compound, symmetry, case, theory, result
ScPd4Ga2Al, R-3m, "(10-10) surface, 5.1 Å film", rev-vdW-DF2, density of states within about 0.2 eV of the Fermi level 0.388 states/eV per atom
Cu2Ga2SeTe3, C2, -, DD-RSH-CAM, calculated widest gap near the Fermi level 1.529 eV; calculated gap between filled and empty levels 1.529 eV